Crystal & Symmetry & Functional & Result & expt. \\
\hline
tetragonal ordered LiBr$_{0.5}$Cl$_{0.5}$ & P4/mmm & PBEsol & D$_{calc}$ 2.965 g/cm^3; average nearest-neighbor distance 2.621 Å; Cl–neighbour distance averaged over the 6 closest atoms 2.625 Å; Br–neighbour distance averaged over the 6 closest atoms 2.625 Å & - \\
BiNbO4 & I41/amd & PBEsol & D$_{calc}$ 6.515 g/cm^3; average nearest-neighbor distance 1.932 Å; lattice parameter a 7.436 Å; c lattice constant 6.747 Å; Nb–neighbour distance averaged over the 4 closest atoms 1.846 Å & BiNbO4 (phase not stated): density 7.297 g/cm³ (from XRD lattice parameters) \\
trigonal NiCuSeS & P3m1 & PBEsol & D$_{calc}$ 5.834 g/cm^3; average nearest-neighbor distance 2.241 Å; lattice parameter a 3.673 Å; c lattice constant 17.05 Å; S–neighbour distance averaged over the 4 closest atoms 2.242 Å; Se–neighbour distance averaged over the 4 closest atoms 2.317 Å & - \\
cubic Tl$_{3}$VS$_{4}$ (thallium vanadium sulfide) & I$\bar{4}$3m & PBEsol & D$_{calc}$ 6.415 g/cm^3; average nearest-neighbor distance 2.480 Å; lattice parameter a 7.430 Å; mean S NN distance 2.147 Å & density 6.24 g/cm³ (cubic), a = 7.51 Å \\
orthorhombic Na$_{4}$K$_{4}$O$_{2}$ICl$_{3}$ & Amm2 & r2SCAN & D$_{calc}$ 2.222 g/cm^3; average nearest-neighbor distance 2.468 Å; lattice parameter a 7.361 Å; unit-cell edge length b 7.342 Å; c lattice constant 14.20 Å; mean I NN distance 2.867 Å & - \\
monoclinic GaInAlTe$_{2}$S$_{2}$ & Pm & PBE & D$_{calc}$ 4.448 g/cm^3; average nearest-neighbor distance 2.529 Å; lattice parameter a 7.416 Å; unit-cell edge length b 3.992 Å; c lattice constant 13.40 Å; lattice parameter β (conventional cell) 92.07 degrees & - \\
Ga5Al3N3Sb5 & P3m1 & LDA & D$_{calc}$ 5.355 g/cm^3; average nearest-neighbor distance 2.249 Å; lattice parameter a 3.889 Å; c lattice constant 25.57 Å; Sb–neighbour distance averaged over the 4 closest atoms 2.564 Å & - \\
cubic SnCs$_{4}$Te$_{4}$ & P$\bar{4}$3m & PBEsol & D$_{calc}$ 4.382 g/cm^3; average nearest-neighbor distance 3.192 Å; lattice parameter a 7.605 Å; mean Te NN distance 2.766 Å & - \\
In3GaPSb2As & Pmm2 & PBEsol & D$_{calc}$ 5.448 g/cm^3; average nearest-neighbor distance 2.578 Å; lattice parameter a 4.331 Å; unit-cell edge length b 8.725 Å; c lattice constant 6.159 Å; As–neighbour distance averaged over the 4 closest atoms 2.605 Å & - \\
In3Al3Sb5P & Cm & LDA & D$_{calc}$ 4.995 g/cm^3; average nearest-neighbor distance 2.571 Å; lattice parameter a 7.576 Å; unit-cell edge length b 13.13 Å; c lattice constant 7.548 Å; lattice parameter β (conventional cell) 109.4 degrees & - \\
tetragonal Ni$_{5}$CoPt$_{8}$Fe$_{2}$ & I$\bar{4}$2m & PBE & D$_{calc}$ 15.49 g/cm^3; average nearest-neighbor distance 2.604 Å; lattice parameter a 5.344 Å; c lattice constant 15.20 Å; Ni–neighbour distance averaged over the 12 closest atoms 2.665 Å; Co–neighbour distance averaged over the 12 closest atoms 2.616 Å & - \\
hexagonal Ru$_{6}$La$_{2}$SiGe$_{3}$ & P$\bar{6}$m2 & PBEsol & D$_{calc}$ 9.218 g/cm^3; average nearest-neighbor distance 2.584 Å; lattice parameter a 5.613 Å; c lattice constant 7.460 Å; Ge–neighbour distance averaged over the 6 closest atoms 2.481 Å; Si–neighbour distance averaged over the 6 closest atoms 2.440 Å & - \\